Computed values

Task: estimate the r²SCAN result for the (20-25) surface of Zr2Mn3Ir [R-3m].
Answer: γ_surf 2.20 J/m2